Computed values

When an In atom (with a share of the trapped electrons; neighbours O at 2.19, 2.21, 2.35 and 2.39 Å; nearest metal Ga at 2.83 Å; 3.14 Å from the defect) at interstitial H (charge -1; as a hydroxyl; nearest metals Ga at 2.5 Å, Ga at 2.6 Å, Ga at 2.6 Å, In at 2.9 Å and In at 2.9 Å) in non-crystalline In–Ga–Zn oxide with [In]:[Ga]:[Zn] = 2:3:1 is calculated with HSE06 on r²SCAN geometries (remark: such values missed their lab check, which had only other elements; a learned potential made the glass; it may ionize in a larger cell; metals trap two of the electrons, and in HSE06 such forms are almost never as stable as charge +1; the sign means little, as η is near 1), the C_Q (e²qQ/h) of ¹¹⁵In is 302 MHz and the asymmetry ηQ of the quadrupole coupling tensor is 0.99.
We ran r²SCAN on a Zr–H defect pair (Zr_Hf–H_i) in m-HfO2 (q = +1) (remark: such values missed their lab check) and found that its O 1s EB(defective) − EB(pristine) in the initial-state picture for an atom 1.2 Å from the defect centre is 1.82 eV, its O 1s EB(defective) − EB(pristine) in the initial-state picture for an atom 1.8 Å from the defect centre is 0.26 eV, its mean initial-state O 1s binding energy shift of 2 atoms at 2.1 Å from the defect centre, relative to the pristine crystal is 0.27 eV, its O 1s EB(defective) − EB(pristine) in the initial-state picture for an atom 2.6 Å from the defect centre is 0.32 eV, its O 1s EB(defective) − EB(pristine) in the initial-state picture for an atom 2.7 Å from the defect centre is 0.32 eV and its O 1s EB(defective) − EB(pristine) in the initial-state picture for an atom 3.1 Å from the defect centre is 0.33 eV.
We ran ωB97M-V without VV10//ωB97X-D3(BJ) on gaseous Mg(OH)(OEt) (name: ethoxo(hydroxo)magnesium) (remark: not checked against measurements) and found that its isotropic static electronic polarizability is 8.16 Å3.
We ran RPBE on rescaled r²SCAN geometries on the Ag-F pair (Ag on Cu's site and F on Cu's site) in Cu in Fm-3m (108-site supercell, 4.14 Å apart, on lattice sites 4.37 Å apart, sharing 2 host neighbours) (remark: the same calculation in r2SCAN missed its lab check on indium's pairs in Cu and Ag) and found that its binding energy Eb (positive values indicate an attractive interaction) is -0.002 eV.
We ran r²SCAN+rVV10 on the reaction GaCH3(g) → GaCH3* (adsorption of a growth species) on clean Si(001)-2×1, with its top layer of As (2.36 nm² cell) (remark: not checked against measurements; a bond of the slab itself opens) and found that its adsorption energy (negative if bound) is -2.35 eV.
When V_O defect in the interface region of Al2O3 on GaN(0001) (0.8 Å into amorphous Al2O3 from interface 1 (Ga face, (0001), of GaN)) is calculated with r²SCAN (remark: one site in one model; a lower structure may be missing; the same calculation in HSE06 missed its lab check), the ε(+2/0) − E_VBM, GaN is 1.46 eV.
We ran ωB97X-D3(BJ) on gaseous CuH(vtms) (name: hydrido(vinyltrimethylsilane)copper) and found that its Hirshfeld charge q(Cu) is 0.21 e, its Hirshfeld net atomic charge of the lone H substituent at the central Cu is -0.28 e and its Hirshfeld charge on the vinyltrimethylsilane ligand is 0.07 e.
We ran PBEsol ΔSCF on r²SCAN+rVV10 geometries on an O atom (bonded to H and O, and to Si of the surface; donating an H bond to O) of intact adsorbed H2O2 on dried amorphous SiO2 substrate with exposed, strained silicon sites and 1.4 × 10¹⁴ free OH groups per cm² (θ = 0.69 nm⁻²) (remark: not checked against measurements; one small patch, and a learned potential made the glass; the surface is metastable, as it has a lower form; less sure, as electrons probably drifted into a level that the hole pulls down) and found that its O 1s binding energy shift relative to the O atom bonded to H and O in gas-phase H2O2 is 0.65 eV.
When a coherent epitaxial Ni film on V(100) is calculated with rev-vdW-DF2 (remark: the same calculation in r2SCAN+rVV10 missed its lab check on wetting; the program warned about an electronic state), the first-layer binding energy per atom with respect to isolated gas-phase atoms (positive if bound) is 5.41 eV.
We ran PBEsol ΔSCF on r²SCAN+rVV10 geometries on a C atom (bonded to H, 2 C and Ru, and to Ru of the surface) of intact adsorbed Ru(EtCp)2 on 0.25 ML O(hcp)/Ru(0001)-(2×2) (θ = 0.99 nm⁻²) (remark: its lab check passed, but had no case like this) and found that its C 1s core-level binding energy (CLBE, Fermi-level reference, aligned to one measured peak) is 284.56 eV.
We ran rev-vdW-DF2 on the surface step NH* + O* → OH* + N* over Si-terminated NiSi2(111) and found that its r(N···H) of the scissile bond in the transition structure is 1.28 Å, its TS H···O distance (bond formation) is 1.25 Å, its absolute value of the transition-state imaginary frequency, frozen slab is 1139 cm^-1, its total net Bader charge of the adsorbed species in the TS geometry is -2.66 e and its change in forward activation energy on including zero-point energy is -0.11 eV.
We ran GGA-PBEsol on boron at a Σ7 (321)[-111] symmetrical tilt grain boundary in body-centered cubic molybdenum (1.08 solute atoms/nm²) (remark: the same calculation in r2SCAN missed its lab check) and found that its strongest-binding-site segregation energy, relative to the most stable site in bulk Mo (negative if bound) is -2.86 eV.
When substitutional S on the P site (S_P) in zinc-blende AlP (N_defect = 1e20 cm^-3, charge state +1, free-carrier scattering omitted) is calculated with r²SCAN + T-matrix and Boltzmann transport (remark: this method missed its lab check on dopants that give free carriers; the defect's scattering is probably a little low), the mean defect-induced phonon scattering rate at 1 THz is 0.0028 ns⁻¹, the mean defect-induced phonon scattering rate at 1.5 THz is 0.016 ns⁻¹, the mean defect-induced phonon scattering rate at 2 THz is 0.062 ns⁻¹, the mean defect-induced phonon scattering rate at 3 THz is 0.70 ns⁻¹, the mean defect-induced phonon scattering rate at 4 THz is 3.8 ns⁻¹ and the mean defect-induced phonon scattering rate at 6 THz is 3.7 ns⁻¹.
When interstitial lithium at a coherent (111) twin boundary in BN in No. 216 (rotation-type twin, total supercell charge +1) is calculated with HSE06 on r²SCAN geometries (remark: not checked against measurements), the minimum segregation energy over sites in the planar fault, for the side of the polar fault on which the defect has the lower energy, negative if bound to the fault is -0.630 eV.
We ran PBE0-D3(BJ)/SMD//B3LYP-D4 with 12 explicit outer waters on the substitution of C6H4N3⁻ for H2O in aqueous [Cr(H2O)6]³⁺ to form [Cr(C6H5N3)(OH)(H2O)4]²⁺ (ligand, in any protonation state: benzotriazole) (remark: the same calculation in ωB97M-V/SMD missed its lab check; the method's mean absolute error on like measurements is 2.2 log units) and found that its common logarithm of the equilibrium binding constant at 25 °C is 5.6.
We ran ωB97X-D3(BJ) on the first-order saddle point along the gas-phase silylation pathway from BBr3 + Si2H6 to BBr2SiH3 + SiH3Br (singlet-state reaction) and found that its d(B–Br) of the breaking bond is 2.02 Å, its B-Br Mayer bond order (breaking bond) is 1.02, its breaking-bond distance r(Si–Si) is 2.79 Å, its Si-Si Mayer bond order (breaking bond) is 0.30, its d(B–Si) of the forming bond is 2.13 Å and its Mayer bond order of the forming B-Si bond is 0.71.